Simulation summary

compound & symmetry & system & method & remark & result \\
\hline
PtPd2Cu & Cmcm & (001) surface, 7.6 Å film & EAM (force field) & - & surface energy σ 1.88 J/m² \\
orthorhombic TiZrN & Pmmn & (0 1 0) surface plane, thickness t = 10.3 Å & HSE06 hybrid DFT & - & computed energy gap 0.00 eV \\
monoclinic ordered ZrTaSe$_{3.5}$S$_{0.5}$ & Pm & near configuration & HSE06+D3(BJ) & - & N(E) within ~0.4 eV of E$_{F}$ 0.301 states/eV per atom \\
monoclinic Ga$_{4}$HgAs$_{4}$S & Cm & neutral As-site vacancy (V$_{\mathrm{As}}$) (site 4 of 4), 30-atom supercell, referenced to the pure elements & DFT (PBEsol) & - & formation enthalpy 3.20 eV \\
orthorhombic VTiO$_{4}$ & C222$_{1}$ & (1 1 0) surface plane, thickness t = 9.2 Å & HSEsol & doubtful: it includes the strain energy of another functional's geometry & surface energy σ 0.92 J/m² \\
Ir$_{2}$ZrSi & - & slab cut parallel to the (001) plane, about 10 Å thick, orientation given in the ordered crystal's axes, with nickel in place of the outermost iridium & MS-PBEl & - & work function Φ 3.98 eV \\
orthorhombic ordered InAs$_{0.2}$Sb$_{0.8}$ & Imm2 & (0 1 0) surface plane, thickness t = 11.4 Å & r2SCAN+rVV10 & - & EA 4.07 eV \\
orthorhombic AlMn$_{5}$ & Cmmm & - & PBEsol+SOC & - & net magnetization 0.56 μB per atom \\
Ru$_{2}$Si & - & slab cut parallel to the (010) plane, slab thickness of about 8 Å & DFT (PBEsol) & - & N(E) within ~0.2 eV of E$_{F}$ 0.764 states/eV per atom \\
trigonal Si$_{6}$Ge$_{5}$C & P31m & - & DFT (PBEsol) & - & transverse sound velocity v$_{t}$ of the polycrystalline aggregate 4.023 km/s; Θ$_{D}$ (elastic) 496.5 K \\
trigonal Ga$_{5}$IrZr$_{3}$ & P31m & Al replacing Ga (Al$_{\mathrm{Ga}}$) (12-fold site), on 1 of 15 sublattice sites & BEEF-vdW & - & N(E) within ~0.4 eV of E$_{F}$ 0.448 states/eV per atom \\
Ba2Au4AlGe3 & P-4m2 & neutral Ba interstitial, 30-atom cell & r2SCAN meta-GGA & - & N(E) within ~0.4 eV of E$_{F}$ 0.409 states/eV per atom \\
CaPd4In2Sn & R-3m & Ge substituting for Sn, 14.3% Ge & r2SCAN meta-GGA & - & lattice constant a 4.698 Å; c-axis lattice parameter 23.10 Å; doped-site bond distance d$_{avg}$, averaged over the 8 nearest neighbours 2.636 Å; volume change per atom -0.278 % \\
monoclinic FeMgF$_{4}$ & C2/c & (0 0 1) surface plane, thickness t = 5.3 Å & PBEsol+DMFT & - & largest lasting magnetic moment of any d shell in the paramagnetic regime 3.931 μ_B; max. instantaneous d moment 3.939 μ_B \\
21R-SiC & R3m & Na substituting for Si (site 6 of 7), 14.3% Na & r2SCAN meta-GGA & doubtful: the cells may differ in a second way, such as a distortion that only some of them made, so their differences needn't come from the stated change & doped-site bond distance d$_{avg}$, averaged over the 4 nearest neighbours 2.482 Å; volume change per atom 9.300 % \\
orthorhombic RhIr$_{2}$Mo & Cmcm & Mn replacing Rh (Mn$_{\mathrm{Rh}}$), on 1 of 8 sublattice sites & vdW-DF-cx & doubtful: it includes the strain energy of another functional's geometry & substitutional energy -0.06 eV \\
Zn$_{4}$CdMgO$_{6}$ & - & slab cut parallel to the (100) plane, ~13 Å slab cut parallel to {001} of the tetragonal parent structure, with Sn occupying the outermost Zn sites & HSE06 hybrid DFT & - & computed energy gap 1.92 eV \\
BaWO4 & C2/c & Ge substituting for W, 1 in 4 & DFT (PBEsol) & - & cell spin magnetic moment 2 μ_B; max. atomic spin moment m$_{s}$ 0.423 μ_B \\
monoclinic tricopper silicide & C2/m & Zn replacing Si (Zn$_{\mathrm{Si}}$), on 1 of 8 sublattice sites & PET-MAD-S 1.6 (machine-learned potential) & - & substitutional energy -0.32 eV \\
trigonal ordered In$_{0.75}$Ga$_{0.25}$P$_{0.25}$As$_{0.75}$ & P3m1 & (11-20) surface plane, thickness t = 6.3 Å & HSE06 hybrid DFT & - & computed minimum vertical band gap 1.639 eV \\
monoclinic ordered Bi$_{2}$S$_{2.5}$Se$_{0.5}$ & C2/m & (0 1 0) surface plane, thickness t = 4.0 Å & MS1 & doubtful: it includes the strain energy of another functional's geometry & surface energy σ 0.16 J/m² \\
Sr2PdCu3Sn4 & P-4m2 & neutral Cu vacancy (4-fold site), 30-atom cell & r2SCAN+D3(BJ)-ATM & - & N(E) within ~0.4 eV of E$_{F}$ 0.432 states/eV per atom \\
MgPtAl & Pnma & neutral Al interstitial, 24-atom cell & r2SCAN+rVV10 & - & N(E) within ~0.4 eV of E$_{F}$ 0.304 states/eV per atom \\
orthorhombic Ir$_{8}$Nb$_{2}$PbMg$_{5}$ & Cmmm & middle pair & r2SCAN+SOC & doubtful: the average over energy may be far from the value at the Fermi level itself, and can even change the other way & N(E) within ~0.4 eV of E$_{F}$ 0.346 states/eV per atom \\
rhombohedral ScYCSe & R3m & (11-20) surface plane, thickness t = 5.4 Å & HSE06 hybrid DFT & - & computed energy gap 1.25 eV \\
fluorite-type plutonium dihydride & - & neutral Pu-site vacancy (V$_{\mathrm{Pu}}$), 24 atoms per supercell & r2SCAN+SOC & not the ground state & N(E) within ~0.4 eV of E$_{F}$ 0.544 states/eV per atom; cell spin magnetic moment 36.86 μ_B; max. atomic spin moment m$_{s}$ 5.154 μ_B; maximum absolute local orbital moment 1.368 μ_B \\
YSe2 & P-1 & - & DFT (PBEsol) & - & B$_{0}$ 63 GPa \\
monoclinic Ge$_{2}$PtS$_{2}$Te$_{2}$ & C2/m & 2D form, thickness 1 layer & r2SCAN+D3(BJ) & - & IP 6.07 eV \\
hexagonal Na$_{3}$Ba$_{3}$PBi$_{2}$ & P-62m & - & DFT (PBEsol) & - & B$_{0}$ 29 GPa \\
monoclinic NaHClBr & Cm & - & PET-OMAD-S (machine-learned potential) & - & minimum optical phonon frequency ω$_{min}$ at the Γ point (imaginary modes negative) 70.80 cm^-1 \\
La2PbO5 & Pbam & - & DFT (PBEsol) & - & formation energy from the elements -2.54 eV atom⁻¹ \\
tetragonal Co$_{2}$YSi$_{2}$ & I4/mmm & (1 0 0) surface plane, thickness t = 3.8 Å & PET-OMAD-S (machine-learned potential) & - & surface energy σ 2.15 J/m² \\